TiWAl10 [P312] by DFT (PBEsol) (remark: doubtful) -> formation energy -0.17 eV atom⁻¹
Ga2InBP4 [Pm] by PET-OMAD-S (machine-learned potential) -> formation energy -0.17 eV atom⁻¹
HgCd2S2Se [P3m1] by DFT (PBE) -> formation energy -0.50 eV atom⁻¹
ordered AgTa0.5Nb0.5O3 [R3] by MACE-MPA-0 (machine-learned potential) -> formation energy -2.04 eV atom⁻¹
ordered Ba0.5Ca0.5ZrO3 [Cmmm] by DFT (PBEsol) (remark: doubtful: it includes the strain energy of another functional's geometry) -> formation energy -3.44 eV atom⁻¹
ordered Ba0.5Sr0.5TiO3 [P4mm] by WC -> formation energy -3.37 eV atom⁻¹
HgPbSeTe [R3m] by AM05 -> formation energy -0.31 eV atom⁻¹
CuSn5O6 [Pm] by r2SCAN+D3(BJ) -> formation energy -1.26 eV atom⁻¹
NaGaSeTe [R3m] by PBE+D3(BJ) -> formation energy -0.16 eV atom⁻¹
OsK2Cl3Br3 [Fmm2] by DFT (PBEsol) -> formation energy -1.12 eV atom⁻¹
tetragonal SiS2 [I-42d] by r2SCAN+D3(BJ) (remark: doubtful: it includes the strain energy of another functional's geometry) -> formation energy -0.81 eV atom⁻¹; vs measured: SiS2 (Ibam): formation enthalpy -250.6 kJ/mol (298 K)
InB5N3P3 [P3m1] by rev-vdW-DF2 -> formation energy 0.36 eV atom⁻¹
TlI, 2D form by r2SCAN meta-GGA (remark: doubtful: it includes the strain energy of another functional's geometry) -> formation energy -0.80 eV atom⁻¹
Ti3Bi [P63/mmc] by DFT (PBEsol) -> formation energy -0.16 eV atom⁻¹
WSnO5 [I4mm] by DFT (PBE) -> formation energy -1.72 eV atom⁻¹
Ga2CdSb2 [Cmmm] by r2SCAN+D3(BJ) -> formation energy 0.20 eV atom⁻¹
GaBNP [P3m1] by PET-OMat-S (machine-learned potential) -> formation energy -0.42 eV atom⁻¹
YAlO3 [Imma] by SevenNet-0 (machine-learned potential) -> formation energy -3.32 eV atom⁻¹; vs measured: YAlO3 (perovskite, Pnma): formation enthalpy -1813.4 kJ/mol, or -3.7589 eV/atom (298 K)
LaRh2InSn [I4mm] by DFT (PBE) -> formation energy -0.53 eV atom⁻¹
ordered Mg0.5Zn0.5Se [Imma] by PET-OMat-S (machine-learned potential) -> formation energy -0.80 eV atom⁻¹
ordered In0.4Al0.6P0.4As0.6 [R3m] by DFT (PBEsol) -> formation energy -0.34 eV atom⁻¹
AlGa2YN4 [Pm] by DFT-LDA (remark: doubtful: it includes the strain energy of another functional's geometry) -> formation energy -1.09 eV atom⁻¹
GaAlAs2 [Ima2] by PET-MAD-S 1.6 (machine-learned potential) -> formation energy -0.53 eV atom⁻¹
MgCaTe2Se8 [I-4] by MS2 (remark: doubtful: it includes the strain energy of another functional's geometry) -> formation energy -0.30 eV atom⁻¹